DFT results

When monoclinic Li₂TiS₃ (C2/m) is calculated with HSE, the calculated least direct gap is 1.74 eV.
When orthorhombic Cs₄Rb₂(O₂)₃ (Immm) is calculated with HSE, the calculated least direct gap is 3.22 eV.